DFT results

When Rh diffusion along the (10-11)[1-210] symmetric tilt grain boundary in hcp Ru is calculated with PBEsol (remark: the same calculation in r2SCAN missed its lab check), the energy change on segregation from the lowest-energy site in bulk Ru (negative if energetically favourable) is -0.03 eV.